Calculated properties

Task: estimate the HSE06-D3(BJ)//r2SCAN+rVV10 result for the reaction Al* + 3 F* + 2 N2H4(g) → AlF3(N2H4)2(g) at the added Al atom (originally bonded to 5 F) on α-AlF3(01-12) with an added AlF3 monomer (in-plane supercell area: 1.92 nm2) (remark: not checked against measurements).
Answer: overall ΔE per removed atom 0.38 eV

Q: What does ωB97M-V//r2SCAN+rVV10 give for the reaction Sn* + 4 F* + 3 HI(g) → Sn vacancy + SnFI3(g) + 3 HF(g) at a top Sn atom (originally bonded to 6 F) on SnF4 surface with (001) orientation (in-plane supercell area: 1.65 nm2) (remark: r2SCAN+rVV10 missed its lab check on which materials etch)?
A: The overall ΔE per removed atom is 2.29 eV.

Task: estimate the HSE06-D3(BJ)//r2SCAN+rVV10 result for the reaction Sc* + 3 F* + 3 Htfac(g) → Sc vacancy + Sc(tfac)3(g) + 3 HF(g) (tfac = trifluoroacetylacetonate) at a top Sc atom (originally bonded to 5 F) on 5-coordinated surface site of ScF3 (100) (in-plane supercell area: 1.62 nm2) (remark: r2SCAN+rVV10 missed its lab check on which materials etch; includes a rearrangement of the surface; the vacancy's form may be peculiar to r2SCAN+rVV10).
Answer: overall ΔE per removed atom 4.35 eV

Task: estimate the HSE06-D3(BJ)//r2SCAN+rVV10 result for the reaction Zr* + 4 F* + 2 HNMe2(g) → Zr vacancy + ZrF2(NMe2)2(g) + 2 HF(g) at a top Zr atom (originally bonded to 6 F; already out on the surface, 6.4 Å from its lattice site) on fluorinated (-111) facet of m-ZrO2 carrying 18.0 F per square nanometre (rebuilt surface geometry, in-plane cell area 1.33 nm²) (remark: r2SCAN+rVV10 missed its lab check on which materials etch; the surface has many rebuilt forms, and lower ones may exist; the surface is metastable, as it has a lower form).
Answer: overall ΔE per removed atom 4.65 eV